crystal, space group, case, functional, calculated band gap [eV], measured
trigonal PtMoSe3Te, "P3m1, no. 156", -, DFT-r2SCAN, 0.00, -
Ti4Mo2CN, P-3m1, -, DFT-PBE, 0.00, -
Chevrel-phase LiMo6Se8, -, +1% [1-100] uniaxial strain, DFT-PBEsol, 0.00, "unstrained LiMo6Se8 (R-3): band gap 0 eV (a metal, no gap)"
MoNi, P4/mmm, -0.8% biaxial strain in the (001) plane, DFT (LDA), 0.00, -
Zn2InAl3O8, Cm, -, SCAN, 2.69, -
tetragonal Ca2ZnAs2, "I4/mmm, no. 139", -, GW (G₀W₀@PBEsol), 0.82, -
hexagonal MgCo6Ge3Si3, "P-6m2, no. 187", +1.2% equibiaxial strain in (0001), DFT-PBEsol, 0.00, -
In2GaAlAs4, Pmm2, +1.2% biaxial strain in the (010) plane, DFT-HSE06, 0.92, -
Mg3CdS4, P-43m, -3% biaxial strain in the (111) plane, PBE0@PBE, 4.42, -
rhombohedral BiIn2GaSe6, "R3, no. 146", shear strain of +5.4% between the [11-20] and [0001] directions, DFT-PBE, 0.66, -
rhombohedral InGa2AlO6, "R3, no. 146", -4.5% [1-100] uniaxial strain, HSE06@PBE, 3.99, -
LiCu3O2, R-3m, -, DFT-HSE06, 2.63, -